K₂S₂O₇ (#1) | GGA-PBEsol | formation energy: -1.75 eV per atom [experimental value: K2S2O7 (C2/c): formation enthalpy -474.2 kcal/mol]
SrSiTeO₆ (#163) | r²SCAN | volume: 12.8 Å³ per atom